First-principles data

* MgZrNi2 [Fm-3m], +1.5% shear strain between [001] and [110]: PBEsol+SOC calculated band gap 0.00 eV
* Ca2Cu2AsSb [P-6m2], biaxial ε∥ = -1.2%, (10-10) plane: optB86b-vdW density of states within about 0.2 eV of the Fermi level 0.184 states/eV per atom